Computed values

Compound; System; Functional; Remark; Binding energy of the reactant to the surface (negative if bound) [eV]
fully dehydroxylated α-quartz SiO2(0001) surface terminated by siloxane bridges; reaction H2 → H* + H* (dissociative adsorption), 1.44 nm² cell; HSE06-D3(BJ)//r2SCAN+rVV10 with a CCSD(T) cluster correction; not checked against measurements; -0.05